Computed values

* tetragonal perovskite barium metaplumbate: DFT (PBE) E_form -1.67 eV atom⁻¹
* hexagonal tungsten phosphide [P63/mmc]: DFT (PBEsol) E_form -0.42 eV atom⁻¹
* BaFe2O4 [P6322]: DFT (PBEsol) E_form -1.88 eV atom⁻¹
* tetragonal Mn3Cu3CdAl5 [P4mm]: DFT (PBE) (remark: doubtful: it includes the strain energy of another functional's geometry) E_form -0.17 eV atom⁻¹
* tetragonal Pb2TeS [P4/mmm]: rev-vdW-DF2 E_form -0.49 eV atom⁻¹
* orthorhombic LiSnNO [Pca21]: PBE+D3(BJ) E_form -0.94 eV atom⁻¹
* GdFeO3-type cesium europium bromide: PBE+U E_form -2.33 eV atom⁻¹
* rhombohedral NbTaC2 [R3m]: PET-OMAD-S (machine-learned potential) E_form -0.01 eV atom⁻¹
* orthorhombic Er2Mn2Ge3 [Cmcm]: DFT (PBE) E_form -0.50 eV atom⁻¹
* cubic KTlO2 [Fd-3m]: DFT (PBE) (remark: doubtful: it includes the strain energy of another functional's geometry) E_form -0.58 eV atom⁻¹
* orthorhombic SbGaAsN [I212121]: PET-OMat-S (machine-learned potential) E_form 0.14 eV atom⁻¹
* monoclinic Cd3ZnS3Se [Pm]: DFT-LDA E_form -0.72 eV atom⁻¹
* orthorhombic TlSbHf2O6 [Amm2]: DFT (PBE) (remark: doubtful: it includes the strain energy of another functional's geometry) E_form -2.46 eV atom⁻¹
* rhombohedral LiNbSe3 [R-3c]: r2SCAN meta-GGA E_form -0.87 eV atom⁻¹
* monoclinic Mn2FeTa2O8 [C2/c]: PBE+U E_form -2.69 eV atom⁻¹
* orthorhombic GeSc2Se2Te2 [Imm2]: DFT (PBE) E_form -0.97 eV atom⁻¹
* monoclinic Ca4BiNbS8 [C2/m]: revPBE (remark: doubtful: it includes the strain energy of another functional's geometry) E_form -1.28 eV atom⁻¹
* fluorite-type tin dioxide: DFT (PBE) E_form -1.32 eV atom⁻¹ [measured: SnO2 (rutile, P42/mnm): formation enthalpy -138.8 kcal/mol]
* rhombohedral Al8P7As [R3m]: PET-OMAD-S (machine-learned potential) E_form -0.55 eV atom⁻¹
* hexagonal W3MoSe8 [P-6m2]: DFT-LDA (remark: doubtful: it includes the strain energy of another functional's geometry) E_form -0.62 eV atom⁻¹
* rhombohedral MgZn4S4Se [R3m]: DFT (PBEsol) E_form -0.89 eV atom⁻¹
* rhombohedral Na2V3Cl8 [R-3m]: DFT (PBE) (remark: not the ground state) E_form -1.39 eV atom⁻¹
* Mg2Cd2Se3Te [Cm]: DFT (PBE) E_form -0.86 eV atom⁻¹
* rhombohedral Cd2Zn2S3Se [R3m]: DFT (PBEsol) E_form -0.65 eV atom⁻¹
* monoclinic Ga2AlBN4 [Cm]: rVV10 E_form -0.40 eV atom⁻¹
* tetragonal HfZr2TiO8 [P-4m2]: MACE-MPA-0 (machine-learned potential) E_form -3.39 eV atom⁻¹
* rhombohedral WSTe [R3m]: DFT (PBEsol) (remark: doubtful: it includes the strain energy of another functional's geometry) E_form -0.41 eV atom⁻¹
* tetragonal PbTi2ZrS6 [P4/mmm]: rev-vdW-DF2 (remark: doubtful: it includes the strain energy of another functional's geometry) E_form -0.95 eV atom⁻¹
* CdMgSeTe [P4/mmm]: DFT (PBE) E_form -0.64 eV atom⁻¹
* Mn4HgO8 [C2/m]: DFT (PBE) E_form -1.53 eV atom⁻¹
* tetragonal Cr2PCl [P-4m2]: DFT (PBE) E_form -0.02 eV atom⁻¹
* orthorhombic Zr4CN3 [Cmmm]: revTPSS (remark: doubtful: it includes the strain energy of another functional's geometry) E_form -1.70 eV atom⁻¹